Simulation summary

## Hf2AlSiGe (Cm)
vdW-DF-cx results
remark: doubtful: it includes the strain energy of another functional's geometry
energy of mixing from Hf2AlSi2 and Hf2AlGe2 in the Immm structure: 4.296 meV/atom

## Hf4Al2SiGe3 (Cm)
vdW-DF-cx results
remark: doubtful: it includes the strain energy of another functional's geometry
energy of mixing from Hf2AlSi2 and Hf2AlGe2 in the Immm structure: 3.411 meV/atom